Calculated properties

Crystal  Symmetry  Functional  Largest on-site spin moment [μB]
Sr<sub>6</sub>V<sub>4</sub>AsO<sub>15</sub>  R3m, no. 160  LDA+U  0.324